DFT results

With MACE-MPA-0 (machine-learned potential), we obtain for ZrPtGe2 [P4/nmm] a shear modulus (Hill average) of 74.23 GPa, a Young's modulus (Hill average) of 188.7 GPa, an elastic constant C11 of 230.2 GPa, an elastic constant C12 of 123.6 GPa, an elastic constant C13 of 95.13 GPa and an elastic constant C33 of 171.2 GPa.
With r2SCAN, we obtain for CsCaSb [P4/nmm] a lowest optical phonon at the zone centre (negative if imaginary) of 42.93 cm⁻¹, a mean lattice thermal conductivity at 300 K of 1.402 W/(m K), a lattice thermal conductivity across the c axis at 300 K of 1.738 W/(m K), a lattice thermal conductivity along the c axis at 300 K of 0.730 W/(m K) and a mean lattice thermal conductivity at 300 K with a single isotope of each element of 1.419 W/(m K).
With HSE06, we obtain for Fr2CuCl5 [P4/mmm] a bulk modulus of 11 GPa.
With PBEsol, we obtain for Ta2RuAlN2 [P4/nmm] a lowest optical phonon at the zone centre (negative if imaginary) of 39.59 cm⁻¹.
Calculations on Cu2Bi2O2SSe [P4mm] (-2.4% uniaxial strain along [001]) with HSE06+D3(BJ) yield a lowest optical phonon at the zone centre (negative if imaginary) of 60.08 cm⁻¹.
With PET-OMAD-S+D3(BJ) (machine-learned potential), we obtain for Sb4SSeTe4 [Pm] a bulk modulus of 51 GPa.
With PBEsol, we obtain for PdRu7Si4 [I-42m] a lowest optical phonon at the zone centre (negative if imaginary) of 114.3 cm⁻¹.
With LDA, we obtain for Pb4SnS3Se2 [Imm2] a volume of 25.8 Å³ per atom.